According to ωB97M-V//r²SCAN+rVV10, methoxo(methyl)bis(methylcyclopentadienyl)hafnium adsorbed on chlorinated monoclinic HfO2(-111), with 2.3 terminal Cl and 6.9 bridging Cl per nm² (1.31 nm² cell) (remark: not checked against measurements; includes the strain of a crowded layer) has an E_ads of the molecule (negative = bound) of -0.89 eV.